clean Co(0001), trichloro(cyclopentadienyl)hafnium adsorbed, cell footprint 0.84 nm²
functional: transition-state theory on r2SCAN+rVV10
Arrhenius activation energy of molecular desorption at 250 °C: 2.08 eV
log10 of the desorption prefactor of the molecularly adsorbed species in s⁻¹ at 250 °C: 18.2
log10 of the molecular desorption rate constant in s⁻¹ at 150 °C: -6.6
log10 of the molecular desorption rate constant in s⁻¹ at 250 °C: -1.8
log10 of the molecular desorption rate constant in s⁻¹ at 350 °C: 1.4
log10 of the molecular desorption rate constant in s⁻¹ at 450 °C: 3.7

amorphous HfO2 film surface with an areal OH density of 6.7/nm², H2O adsorbed on a full inhibitor layer of aniline (bound by aniline + OH* → C6H6N* + H2O; 4.2 per nm²), cell footprint 1.19 nm²
functional: transition-state theory on ωB97M-V//r2SCAN+rVV10
remark: r2SCAN+rVV10 missed its lab check on layers' densities and losses; one patch of a glass that a learned potential made
Arrhenius activation energy of molecular desorption at 250 °C: 0.90 eV
log10 of the molecular desorption rate constant in s⁻¹ at 150 °C: 5.5
log10 of the molecular desorption rate constant in s⁻¹ at 250 °C: 7.5
log10 of the molecular desorption rate constant in s⁻¹ at 350 °C: 8.9
log10 of the molecular desorption rate constant in s⁻¹ at 450 °C: 9.9

0.50 ML O/W(110) in the (2×1) phase (3-fold hollow sites), tricarbonyl(trimethylenemethane)ruthenium adsorbed on a full inhibitor layer of aniline (bound by aniline → C6H6N* + ½ H2; 3.5 per nm²), less one molecule per cell,, cell footprint 1.70 nm²
functional: transition-state theory on rev-vdW-DF2//r2SCAN+rVV10
remark: not checked against measurements; with estimated vibrations
Arrhenius activation energy of molecular desorption at 250 °C: 0.71 eV
log10 of the molecular desorption rate constant in s⁻¹ at 150 °C: 9.1
log10 of the molecular desorption rate constant in s⁻¹ at 250 °C: 10.7
log10 of the molecular desorption rate constant in s⁻¹ at 350 °C: 11.8

(0001) surface of wurtzite CoO bearing 5.7 bridging OH groups per square nanometre, representing cobalt native oxide, dicarbonyl(cyclopentadienyl)(ethyl)ruthenium adsorbed, cell footprint 1.40 nm²
functional: transition-state theory on HSE06-D3(BJ)//r2SCAN+rVV10
remark: not checked against measurements
Arrhenius activation energy of molecular desorption at 250 °C: 0.73 eV
log10 of the molecular desorption rate constant in s⁻¹ at 150 °C: 9.0
log10 of the molecular desorption rate constant in s⁻¹ at 250 °C: 10.7
log10 of the molecular desorption rate constant in s⁻¹ at 350 °C: 11.8
log10 of the molecular desorption rate constant in s⁻¹ at 450 °C: 12.6

bare TiN(100), SiH3(NSi2H6) adsorbed on a full inhibitor layer of aniline (bound by aniline → C6H6N* + ½ H2; 4.5 per nm²), less one molecule per cell,, 1.78 nm² cell
functional: transition-state theory on rev-vdW-DF2//r2SCAN+rVV10
remark: not checked against measurements; with estimated vibrations
Arrhenius activation energy of molecular desorption at 250 °C: 1.03 eV
log10 of the molecular desorption rate constant in s⁻¹ at 150 °C: 7.8
log10 of the molecular desorption rate constant in s⁻¹ at 250 °C: 10.1
log10 of the molecular desorption rate constant in s⁻¹ at 350 °C: 11.7

Si(100)(2×1) saturated with one NH2/H pair per dimer (all NH2 on one side of the row), bis(cyclopentadienyl)ruthenium adsorbed, cell footprint 1.18 nm²
functional: transition-state theory on rev-vdW-DF2//r2SCAN+rVV10
remark: not checked against measurements
Arrhenius activation energy of molecular desorption at 250 °C: 0.50 eV
log10 of the molecular desorption rate constant in s⁻¹ at 150 °C: 10.5
log10 of the molecular desorption rate constant in s⁻¹ at 250 °C: 11.7
log10 of the molecular desorption rate constant in s⁻¹ at 350 °C: 12.4
log10 of the molecular desorption rate constant in s⁻¹ at 450 °C: 13.0

a-MoO3 with 4.1 OH/nm² (Mo native oxide model), H2O adsorbed on a full inhibitor layer of pyridine (bound by pyridine → C5H4N* + H*; 2.0 per nm²), cell footprint 1.46 nm²
functional: transition-state theory on rev-vdW-DF2//r2SCAN+rVV10
remark: r2SCAN+rVV10 missed its lab check on layers' densities and losses; a structure isn't fully relaxed; its electronic state is in doubt; one patch of a glass that a learned potential made
Arrhenius activation energy of molecular desorption at 250 °C: 0.37 eV
log10 of the molecular desorption rate constant in s⁻¹ at 150 °C: 11.3
log10 of the molecular desorption rate constant in s⁻¹ at 250 °C: 12.2
log10 of the molecular desorption rate constant in s⁻¹ at 350 °C: 12.8
log10 of the molecular desorption rate constant in s⁻¹ at 450 °C: 13.1

(2×2) oxygen-covered Ru(0001) surface (¼ ML in threefold hcp sites), bis(ethylcyclopentadienyl)ruthenium adsorbed on a full inhibitor layer of (dimethylamino)trimethylsilane (bound by SiMe3(NMe2) → SiC3H9* + C2H6N*; 1.1 per nm²), less one molecule per cell,, cell footprint 1.76 nm²
functional: transition-state theory on rev-vdW-DF2//r2SCAN+rVV10
remark: not checked against measurements; with estimated vibrations
Arrhenius activation energy of molecular desorption at 250 °C: 1.28 eV
log10 of the molecular desorption rate constant in s⁻¹ at 150 °C: 2.0
log10 of the molecular desorption rate constant in s⁻¹ at 250 °C: 5.0
log10 of the molecular desorption rate constant in s⁻¹ at 350 °C: 6.9

bare Cu(110), tetrakis(dimethylamido)hafnium adsorbed on a full inhibitor layer of aniline (bound by aniline → C6H6N* + ½ H2; 3.7 per nm²), less one molecule per cell,, 1.08 nm² cell
functional: transition-state theory on r2SCAN+rVV10
remark: not checked against measurements; with estimated vibrations
Arrhenius activation energy of molecular desorption at 250 °C: 1.57 eV
log10 of the desorption prefactor of the molecularly adsorbed species in s⁻¹ at 250 °C: 22.3
log10 of the molecular desorption rate constant in s⁻¹ at 150 °C: 3.6
log10 of the molecular desorption rate constant in s⁻¹ at 250 °C: 7.2
log10 of the molecular desorption rate constant in s⁻¹ at 350 °C: 9.6

amorphous SiO2 with 4.1 OH per nm², tricarbonyl(trimethylenemethane)ruthenium adsorbed on a full inhibitor layer of (dimethylamino)dimethyl(octyl)silane (bound by SiMe2(nOct)(NMe2) + H* → SiC10H23* + C2H7N; 2.8 per nm²), 1.45 nm² cell
functional: transition-state theory on ωB97M-V//r2SCAN+rVV10
remark: not checked against measurements; one patch of a glass that a learned potential made; the slab has a lower form; with estimated vibrations
Arrhenius activation energy of molecular desorption at 250 °C: 0.75 eV
log10 of the molecular desorption rate constant in s⁻¹ at 150 °C: 8.6
log10 of the molecular desorption rate constant in s⁻¹ at 250 °C: 10.3
log10 of the molecular desorption rate constant in s⁻¹ at 350 °C: 11.5

0.50 ML O/Mo(110) in the (2×1) phase (3-fold hollow sites), tetrakis(dimethylamido)hafnium adsorbed on a full inhibitor layer of aniline (bound by aniline → C6H6N* + ½ H2; 3.9 per nm²), cell footprint 1.82 nm²
functional: transition-state theory on optB88-vdW//r2SCAN+rVV10
remark: not checked against measurements; with estimated vibrations
Arrhenius activation energy of molecular desorption at 250 °C: 0.87 eV
log10 of the molecular desorption rate constant in s⁻¹ at 150 °C: 8.8
log10 of the molecular desorption rate constant in s⁻¹ at 250 °C: 10.8
log10 of the molecular desorption rate constant in s⁻¹ at 350 °C: 12.1

amorphous Si3N4 bearing 4.3 fluorine atoms and 4.3 NH groups per square nanometer, tricarbonyl(2,3-dimethylbutadiene)ruthenium adsorbed, cell footprint 1.16 nm²
functional: transition-state theory on HSE06-D3(BJ)//r2SCAN+rVV10
remark: not checked against measurements; one patch of a glass that a learned potential made; the slab has a lower form
Arrhenius activation energy of molecular desorption at 250 °C: 0.79 eV
log10 of the molecular desorption rate constant in s⁻¹ at 150 °C: 8.5
log10 of the molecular desorption rate constant in s⁻¹ at 250 °C: 10.3
log10 of the molecular desorption rate constant in s⁻¹ at 350 °C: 11.5
log10 of the molecular desorption rate constant in s⁻¹ at 450 °C: 12.4

non-crystalline Al2O3 with an areal fluorine density of 7.2 atoms nm⁻², tricarbonyl(2,3-dimethylbutadiene)ruthenium adsorbed, cell footprint 1.11 nm²
functional: transition-state theory on optB88-vdW//r2SCAN+rVV10
remark: not checked against measurements; one patch of a glass that a learned potential made; the slab has a lower form
Arrhenius activation energy of molecular desorption at 250 °C: 1.23 eV
log10 of the molecular desorption rate constant in s⁻¹ at 150 °C: 3.9
log10 of the molecular desorption rate constant in s⁻¹ at 250 °C: 6.7
log10 of the molecular desorption rate constant in s⁻¹ at 350 °C: 8.6
log10 of the molecular desorption rate constant in s⁻¹ at 450 °C: 9.9

bare NiSi(010), in the setting Pnma, whose b is the shortest axis, bis(cyclopentadienyl)ruthenium adsorbed, 1.13 nm² cell
functional: transition-state theory on optB88-vdW//r2SCAN+rVV10
remark: not checked against measurements; the adsorbed molecule has a nearly broken bond; the slab has a lower form
Arrhenius activation energy of molecular desorption at 250 °C: 1.97 eV
log10 of the molecular desorption rate constant in s⁻¹ at 150 °C: -6.2
log10 of the molecular desorption rate constant in s⁻¹ at 250 °C: -1.7
log10 of the molecular desorption rate constant in s⁻¹ at 350 °C: 1.3
log10 of the molecular desorption rate constant in s⁻¹ at 450 °C: 3.5

bare WC(0001), ending in W, tetrakis(dimethylamido)hafnium adsorbed on a full inhibitor layer of aniline (bound by aniline → C6H6N* + ½ H2; 3.4 per nm²), 0.88 nm² cell
functional: transition-state theory on rev-vdW-DF2//r2SCAN+rVV10
remark: not checked against measurements; crowded by its periodic images; the layer has a lower form; with estimated vibrations
Arrhenius activation energy of molecular desorption at 250 °C: 0.75 eV
log10 of the molecular desorption rate constant in s⁻¹ at 150 °C: 10.2
log10 of the molecular desorption rate constant in s⁻¹ at 250 °C: 11.9
log10 of the molecular desorption rate constant in s⁻¹ at 350 °C: 13.1

bare TiC(100), bis(ethylcyclopentadienyl)ruthenium adsorbed on a full inhibitor layer of butanethiol (bound by BuSH → C4H9S* + H*; 2.5 per nm²), less one molecule per cell,, 1.21 nm² cell
functional: transition-state theory on rev-vdW-DF2//r2SCAN+rVV10
remark: not checked against measurements; with estimated vibrations
Arrhenius activation energy of molecular desorption at 250 °C: 0.97 eV
log10 of the molecular desorption rate constant in s⁻¹ at 150 °C: 6.7
log10 of the molecular desorption rate constant in s⁻¹ at 250 °C: 8.9
log10 of the molecular desorption rate constant in s⁻¹ at 350 °C: 10.4

bare cubic TaN(100), distorted, MoO2Cl2 adsorbed on a full inhibitor layer of bis(dimethylamino)dimethylsilane (bound by SiMe2(NMe2)2 → SiC4H12N* + C2H6N*; 1.3 per nm²), 1.54 nm² cell
functional: transition-state theory on rev-vdW-DF2//r2SCAN+rVV10
remark: not checked against measurements; its electronic state is in doubt; the ideal slab's distortion is peculiar to this cell; with estimated vibrations
Arrhenius activation energy of molecular desorption at 400 °C: 4.44 eV
log10 of the molecular desorption rate constant in s⁻¹ at 250 °C: -23.0
log10 of the molecular desorption rate constant in s⁻¹ at 400 °C: -13.4
log10 of the molecular desorption rate constant in s⁻¹ at 550 °C: -7.4

Si0.5Ge0.5(100) surface in which each Si–Ge dimer has OH on Si and H on Ge, with the OH alternating between the two sides of the row, tetrakis(dimethylamido)hafnium adsorbed on a full inhibitor layer of (dimethylamino)trimethylsilane (bound by SiMe3(NMe2) + H* → SiC3H9* + C2H7N; 3.3 per nm²), less one molecule per cell,, cell footprint 1.22 nm²
functional: transition-state theory on optB88-vdW//r2SCAN+rVV10
remark: not checked against measurements; one random arrangement of the alloy; with estimated vibrations
Arrhenius activation energy of molecular desorption at 250 °C: 0.95 eV
log10 of the molecular desorption rate constant in s⁻¹ at 150 °C: 7.8
log10 of the molecular desorption rate constant in s⁻¹ at 250 °C: 10.0
log10 of the molecular desorption rate constant in s⁻¹ at 350 °C: 11.4

clean Pt(111), MoCl5 adsorbed on a full inhibitor layer of butylphosphonic acid (bound by BuPO3H2 → PC4H10O3* + ½ H2; 4.8 per nm²), cell footprint 1.67 nm²
functional: transition-state theory on r2SCAN+rVV10
remark: not checked against measurements; with estimated vibrations
Arrhenius activation energy of molecular desorption at 400 °C: 0.96 eV
log10 of the desorption prefactor of the molecularly adsorbed species in s⁻¹ at 400 °C: 18.2
log10 of the molecular desorption rate constant in s⁻¹ at 250 °C: 8.9
log10 of the molecular desorption rate constant in s⁻¹ at 400 °C: 11.0
log10 of the molecular desorption rate constant in s⁻¹ at 550 °C: 12.3